Crystal & Functional & Average hole effective mass (r2SCAN) [m_e] & m*_DOS,e [m_e] & Lightest principal electron mass [m_e] & Maximum directional electron effective mass [m_e] & Energy separation to the next conduction band at the CBM [eV] & Hole density-of-states effective mass [m_e] \\
\hline
NaCl-type RbH & a calculation of effective masses (r²SCAN on HSE06's structure, without spin-orbit coupling) & 1.13 & 1.29 & 0.50 & 0.50 & 3.51 & 3.45 \\